Compound	Symmetry	Method	V/N [Å³/atom]
HfTi$_3$O$_8$	P2	GFN1-xTB (tight binding)	10